{"formula": "4H-SiC", "case": "P–H complex (P_Si–Hᵢ), 4H, q = 0, Cs symmetry", "xc": "r2SCAN", "H–P bond length at the defect [angstrom]": 1.587, "total magnetic moment (spin contribution) [Bohr magnetons]": 0}
{"formula": "2H-MoS₂", "case": "P–H complex (P_S–Hᵢ), 2H stacking, experimental cell dimensions, defect charge 0, trigonal C3v configuration", "xc": "RPBE", "H–P bond length at the defect [angstrom]": 1.410}
{"formula": "gallium phosphide (GaP)", "case": "Cd–H complex (Cd_Ga–Hᵢ), defect charge 0, point group C3v", "xc": "PBEsol at r2SCAN's lattice", "H–P bond length at the defect (64-site supercell, single k-point) [angstrom]": 1.420}
{"formula": "indium phosphide (InP)", "case": "H interstitial, defect charge +1, point group C3v", "xc": "RPBE at r2SCAN's lattice", "remark": "further local modes may be missing", "H–P bond length at the defect (64-site supercell, single k-point) [angstrom]": 1.426}